Task: estimate the DFT-LDA result for Ca2SnSe2S2 (Pbam).
Answer: volume 23.2 Å³ per atom

Task: estimate the r²SCAN result for CaCdSn3O8 (Cm).
Answer: formation energy -2.00 eV per atom

Task: estimate the PET-OMAD-S (machine-learned potential) result for NbSi (Cmcm).
Answer: lowest optical phonon at the zone centre (negative if imaginary) 154.8 cm⁻¹

Task: estimate the SevenNet-l3i5 (machine-learned potential) result for LaAuSe2 (Pnnm).
Answer: shear modulus (Hill average) 9.13 GPa, Young's modulus (Hill average) 25.28 GPa, Poisson's ratio (Hill average) 0.385, longitudinal speed of sound in a polycrystal 2.653 km/s, transverse speed of sound in a polycrystal 1.149 km/s and elastic Debye temperature 124.8 K

Q: What does MACE-MPA-0 (machine-learned potential) give for Ag4Sn (I4/m)?
A: The elastic constant C44 is 27.49 GPa, the Poisson's ratio (Hill average) is 0.379, the longitudinal speed of sound in a polycrystal is 3.121 km/s, the transverse speed of sound in a polycrystal is 1.379 km/s and the elastic Debye temperature is 173.2 K.

Q: What does HSE give for Ir2PdSi2 (P4/mbm) (on the lattice of Co2PdSi2)?
A: The density of states within about 0.2 eV of the Fermi level is 0.218 states/eV per atom.

Task: estimate the GGA-PBEsol result for La2ScAg (P4mm).
Answer: resistivity times mean free path, ρλ (mean over directions) 10.76 10⁻¹⁶ Ω m², resistivity times mean free path, ρλ (in the basal plane) 10.06 10⁻¹⁶ Ω m², resistivity times mean free path, ρλ (along c) 12.52 10⁻¹⁶ Ω m², Poisson's ratio (Hill average) 0.255, longitudinal speed of sound in a polycrystal 3.133 km/s and transverse speed of sound in a polycrystal 1.797 km/s

Q: What does SevenNet-l3i5 (machine-learned potential) give for CuAuSn8 (C222)?
A: The formation energy is -0.03 eV per atom.

Task: estimate the GGA-PBEsol result for CsTaOBr4 (C2) (remark: doubtful).
Answer: hole mass (harmonic mean over directions) 1.262 m_e

Task: estimate the r²SCAN result for WFe2Ni (P4/mmm) (at 5 GPa).
Answer: lowest optical phonon at the zone centre (negative if imaginary) 164.2 cm⁻¹

Task: estimate the GGA-PBEsol result for C2GeSi7 (R3m).
Answer: bulk modulus 99 GPa

Q: What does optB88-vdW give for InGa2BSb4 (R3m)?
A: The density of states within about 0.2 eV of the Fermi level is 0.084 states/eV per atom.